Simulation summary

* t-ZrO2, +2% biaxial strain in the (110) plane, other dimensions held: PBEsol calculated band gap 3.92 eV; vs experiment: unstrained ZrO2 (tetragonal, P42/nmc): band gap = 5.8 eV